First-principles data

rubidium metatitanate in Cmce, #64 / r2SCAN / mean electron effective mass 2.60 m_e
Hf3Zr2Mn in Cmmm / r2SCAN / unscreened plasma energy of free electrons 3.30 eV / least unscreened plasma energy over polarisations 2.69 eV / lowest plasmon 17.10 eV / sunlight absorbed by an opaque piece 42 % / daylight through a 10 nm film 19 % / width of hyperbolic range 0.00 eV
Ba2AgZn2 in C2/m / r2SCAN / absorption of a small sphere in water (400 to 700 nm) 42 μm²/μm³ / absorption of a small sphere in water (700 to 1350 nm) 5.3 μm²/μm³
FeCoPt<sub>2</sub> in P4/mmm, #123 / r2SCAN / volume 13.7 Å³/atom